Calculated properties

formula, case, theory, remark, result
"As dangling bond (backed by one Al, one Ga and one In) with added OH near the interface of Al2O3 on As-terminated In0.5Ga0.5As(001)", "in the In0.5Ga0.5As layer, 0.8 Å from its lower arsenic-terminated (001) boundary with Al2O3 (interface 2)", r2SCAN, "one site in one model; the site was built around H, so may be tight; a lower structure may be missing; the passivant doesn't stay bonded at the defect; the defect moves or rebonds away from this site; not checked against measurements", "OH-radical binding energy (bound if >0), q = -1 before and after binding 3.68 eV; binding energy (positive if bound) relative to a free OH radical (Fermi level at the CBM of In0.5Ga0.5As) 3.68 eV"
a Si dangling bond (backed by two Ge and one Si) with added OH near the interface of HfO2/SiO2 on Si0.75Ge0.25(001) strained to Si, "0.6 Å into the Si0.75Ge0.25 from interface 4, the lower (001) face of Si0.75Ge0.25 against SiO2", HSE06, "one site in one model; the site was built around H, so may be tight; a lower structure may be missing; not checked against measurements", "OH-radical binding energy (bound if >0), q = 0 before and after binding 4.20 eV; binding energy (positive if bound) relative to a free OH radical (Fermi level at the VBM of Si0.75Ge0.25) 4.20 eV; binding energy (positive if bound) relative to a free OH radical (Fermi level at mid-gap of Si0.75Ge0.25) 4.20 eV; binding energy (positive if bound) relative to a free OH radical (Fermi level at the CBM of Si0.75Ge0.25) 3.77 eV"
a Ge dangling bond (backed by two Ge and one O) with added OH near the interface of Al2O3 on Ge(001), "0.8 Å into the Ge from interface 1, the upper (001) face of Ge against Al2O3", HSE06, "one site in one model; the site was built around H, so may be tight; a lower structure may be missing; the passivant also bonds to other atoms; not checked against measurements", "OH-radical binding energy (bound if >0), q = 0 before and after binding 4.09 eV; binding energy (positive if bound) relative to a free OH radical (Fermi level at the VBM of Ge) 4.09 eV; binding energy (positive if bound) relative to a free OH radical (Fermi level at mid-gap of Ge) 3.86 eV; binding energy (positive if bound) relative to a free OH radical (Fermi level at the CBM of Ge) 3.52 eV"